First-principles data

compound  symmetry  functional  maximum on-site magnetic moment [μ_B]  net magnetization [T]  lowest energy among non-FM spin configurations, referenced to FM [meV per magnetic atom]
CaCrO5Si  C2/c, #15  r2SCAN  1.68  0.27  0.0